According to HSE06, C13H8N2O5 (P-1) has a calculated band gap of 3.77 eV.
At the HSE06 level, AgInZrTe₃ (P2₁/m) shows a calculated band gap of 0.22 eV.
At the HSE06 level, Fe₄Rh₂Pd₅ (C2/m) shows a calculated band gap of 0.00 eV.
According to HSE06, TiO(SeO4) (C2/c) has a calculated band gap of 4.37 eV.
At the HSE06 level, NaLiNpBr6 (P-31c) shows a calculated band gap of 3.04 eV.
According to r2SCAN, Y₅Rh₄Ga (P4/mmm) has a calculated band gap of 0.00 eV.
At the HSE06 level, C₁₃H₁₇NO₂Se (P1̄) shows a calculated band gap of 2.97 eV.
At the r²SCAN+U level, manganese sulfate (MnSO₄) (P1̄) shows a calculated band gap of 3.40 eV.
Measurements on Ga2O3 (R-3c) find a band gap of 5.1 eV (α, corundum). According to HSE06, α-gallium oxide has a calculated band gap of 4.63 eV.
According to HSE06, Rb₂LiInH₆ (Fm3̄m) has a calculated band gap of 2.04 eV.
At the HSE06 level, C20H16N14Ni (P-1) shows a calculated band gap of 3.61 eV.
At the r2SCAN level, Mn₆N (C2/m) shows a calculated band gap of 0.00 eV.
According to HSE06, Li2CaZrCl8 (P-1) has a calculated band gap of 4.40 eV.
At the HSE06 level, Tl₂GeSe₂S (C2/m) shows a calculated band gap of 1.78 eV.
At the HSE06 level, Ba₂HfS₄ (Pnma) shows a calculated band gap of 3.35 eV.
At the HSE06 level, Ti₃VO₈ (C222) shows a calculated band gap of 2.58 eV.
According to HSE06, BaPb(CO₃)₂ (C2/c) has a calculated band gap of 5.90 eV.
At the HSE06 level, PbMgPuO₆ (P3̄1c) shows a calculated band gap of 0.00 eV.
According to r2SCAN, Sr₃Pd₄Al₄ (Immm) has a calculated band gap of 0.00 eV.
At the r²SCAN+U level, K₂ScCrO₄ (P2/m) shows a calculated band gap of 3.12 eV.
According to HSE06, MgMnP₂O₇ (C2) has a calculated band gap of 5.71 eV.
At the r2SCAN level, Ba₃Pt₄As₄ (Immm) shows a calculated band gap of 0.00 eV.
At the HSE06 level, C₁₀H₈Cl₂CuN₂ (C2/c) shows a calculated band gap of 3.17 eV.
According to HSE06, KPuCl₆ (C2/m) has a calculated band gap of 1.80 eV.